Simulation summary

crystal	space group	functional	result
Cs2HgSiSe4	I-42m, No. 121	DFT-HSE06	density 5.064 g/cm³; average distance from each atom to its closest neighbor 2.662 angstrom; unit-cell parameter a 8.684 angstrom; lattice constant c 7.048 angstrom; average distance from the Cs site to its 14 nearest neighbors 3.902 angstrom
KNa2Sc3Se6	Cm	DFT-r2SCAN	density 3.923 g/cm³; average distance from each atom to its closest neighbor 2.797 angstrom; unit-cell parameter a 6.816 angstrom; b-axis lattice constant 11.80 angstrom; lattice constant c 7.646 angstrom; interaxial angle β in the conventional cell 107.3 °